| Formula | Space group | Case | Theory | Remark | Formation energy [eV per atom] |
|---|---|---|---|---|---|
| InGa2AlS6 | R3 | - | DFT (LDA) | doubtful: it includes the strain energy of another functional's geometry | -0.86 |
| Al2B2N3P | Cm | - | PET-MAD-S 1.6 (machine-learned potential) | - | -0.78 |
| orthorhombic ordered HfSi0.5Ge0.5O4 | Immm, orthorhombic | - | MACE-MPA-0 (machine-learned potential) | - | -2.89 |
| tetragonal beryllium cadmium tin phosphide BeCdSn2P4 | I-4, tetragonal | - | DFT (r2SCAN) | - | -0.21 |
| orthorhombic titanium niobium molybdenum silicide TiNb2MoSi8 | C222, orthorhombic | - | DFT (PBEsol) | - | -0.61 |
| tetragonal Pb3Sn2SeTe4 | I4mm, tetragonal | - | AM05 | doubtful: it includes the strain energy of another functional's geometry | -0.36 |
| monoclinic Ba3Pd6P3SbAs2 | Cm, monoclinic | - | LAK | doubtful: it includes the strain energy of another functional's geometry | -0.74 |
| monoclinic ordered Ga0.5Al0.5As0.25P0.75 | Pm, monoclinic | - | DFT (PBEsol) | - | -0.45 |
| triclinic NaH4N3C3O4 | P-1, triclinic | - | PBE+D3(BJ) | - | -0.92 |
| trigonal ordered In0.75Ga0.25S | P3m1, trigonal | - | PET-OMat-S+D3(BJ) (machine-learned potential) | - | -0.61 |
| Mg6Se2STe3 | P-62m | - | DFT (PBE) | - | -1.00 |
| trigonal ordered Cd0.5Zn0.5Te | P3m1, trigonal | - | DFT (PBE) | - | -0.44 |
| rhombohedral manganese iron oxide MnFeO3 | R3c, rhombohedral | - | DFT (PBEsol) | not the ground state | -1.38 |
| monoclinic ordered Ga0.5Al1.5BAs2P | Cm, monoclinic | - | WC | doubtful: it includes the strain energy of another functional's geometry | -0.19 |
| hexagonal ordered FeSn0.5Si0.5 | P-6m2, hexagonal | - | DFT (PBEsol) | - | -0.21 |
| rhombohedral ordered GaTe0.5Se0.5 | R3m, rhombohedral | 2D form, 1 ML | PBE+D3(BJ) | - | -0.35 |